Calculated properties

Formula, System, Theory, Total spin-up minus spin-down population of the Au atoms [electrons], Total spin-up minus spin-down population of the Se atoms [electrons], Total spin-up minus spin-down population of the Si atoms [electrons]
Si-I, "Au-Se pair (Au_{Si}–Se_{Si}), charge state +2, total spin 1/2, point group approx. Cs", PBEsol on HSE06 geometries, 0.14, 0.01, 0.85